Task: estimate the GGA-PBE result for ordered In0.5Ga0.5Te (I222) (under biaxial strain of +2% in the (010) plane, other dimensions fixed).
Answer: average nearest-neighbor distance ⟨dNN⟩ 2.928 Å, minimum first-shell distance around Ga 2.699 Å and d_max from Ga to its first coordination shell 3.736 Å